At the hybrid DFT (HSE06) level, a (010)-oriented film of Sc3Sb2Te (about 12 Å thick ({110} on the underlying cubic axes), with As for the outermost Sb) shows a calculated energy band gap of 0.00 eV.
According to DFT (PBEsol), the IrY2Si2 (0 1 0) surface in C2/m, #12 (6.3 Å film) has a calculated energy band gap of 0.00 eV.
At the GFN1-xTB (tight binding) level, SiGe7 in Amm2 shows an ω_max(Γ) of the simulation cell of 323.2 1/cm and a mixing energy relative to Si and Ge in the I4/mmm structure of -20.85 meV per atom.
At the DFT (PBEsol) level, SnTeO5 in C2/c, #15 (remark: doubtful) shows a directional harmonic mean hole mass ⟨1/mh*⟩⁻¹ of 3.010 mₑ.